Calculations on MgBeGe2As4 in I-4 with DFT-HSE06 yield a calculated least direct gap of 1.51 eV and a calculated band gap with spin-orbit coupling of 1.16 eV.

With DFT-HSE06, we obtain for NaNb3O8 in #59 a calculated least direct gap of 4.30 eV.